1. Ga<sub>2</sub>Al<sub>2</sub>SbAs<sub>3</sub> (space group Fmm2): PET-MAD-S 1.6 (machine-learned potential) K<sub>0</sub> 63 GPa
2. Zn<sub>3</sub>Pb (space group Pm-3m): PBEsol (remark: doubtful: the cell and its end members may not have kept one structure) enthalpy of mixing ΔH<sub>mix</sub> with respect to pure Fm-3m lead and Fm-3m zinc 219.8 meV per atom
3. Sn<sub>3</sub>Si<sub>4</sub> (space group R3m): vdW-DF-cx (remark: doubtful) density of states within about 0.4 eV of the Fermi energy 0.173 states/eV per atom
4. ordered W<sub>0.25</sub>Mo<sub>0.75</sub>S<sub>2</sub> (space group Pmm2), neutral V<sub>S</sub> (site 1 of 4), 24-atom cell: vdW-DF theoretical width of the largest electronic gap close to E<sub>F</sub> 0.258 eV, theoretical energy gap between occupied and unoccupied states 0.258 eV
5. Pb<sub>3</sub>Sn(0001) surface (space group P6<sub>3</sub>/mmc), 14.1 Å film: PW91 work function Φ 3.74 eV
6. Ni<sub>2</sub>Cu<sub>5</sub> (space group R-3m): EAM (force field) (remark: without LO-TO splitting) top zone-centre optical mode 272 cm-1
7. α-V2O5 (space group Pmmn), (010) surface, 5.8 Å film: PBEsol average distance from each atom to its closest neighbor 1.695 Å, vertical distance between the film's topmost and bottommost nuclei 4.383 Å, shortest interatomic distance 1.591 Å
8. YGaSc<sub>2</sub>Al<sub>2</sub>N<sub>6</sub> (space group C2): MACE-MPA-0 (machine-learned potential) VRH shear modulus G 91.08 GPa, modulus of elasticity (Hill average) 236.2 GPa, largest normal-mode wavenumber at the simulation cell's Brillouin-zone center 649.3 cm-1, mixing energy relative to YScAlN<sub>3</sub> and GaScAlN<sub>3</sub> in the Imm2 structure -5.722 meV per atom